1. NbW₃Si₈ (No. 65): MACE-MPA-0 (machine-learned potential) lowest zone-center optical phonon frequency (negative if imaginary) 113.1 cm^-1
2. Ga3Al (P4/mmm): DFT (LDA) lowest zone-center optical phonon frequency (negative if imaginary) -37.16 cm^-1
3. Pb₄HgSe₅ (No. 139): PET-OMat-S (machine-learned potential) lowest zone-center optical phonon frequency (negative if imaginary) -34.96 cm^-1
4. K₂HgSiSe₄ (No. 82): PET-MAD-S 1.6 (machine-learned potential) lowest zone-center optical phonon frequency (negative if imaginary) 23.41 cm^-1
5. KAgPdBr4 (Pmmm): PET-OMAD-S (machine-learned potential) lowest zone-center optical phonon frequency (negative if imaginary) -30.04 cm^-1
6. Zr₃Si₃N₈ (No. 146): PET-OMat-S (machine-learned potential) lowest zone-center optical phonon frequency (negative if imaginary) 108.0 cm^-1
7. InGaNAs (No. 156): DFT (LDA) lowest zone-center optical phonon frequency (negative if imaginary) 67.32 cm^-1
8. P, atomically thin sheet, +1.6% biaxial strain in its plane: revPBE lowest zone-center optical phonon frequency (negative if imaginary) 150.5 cm^-1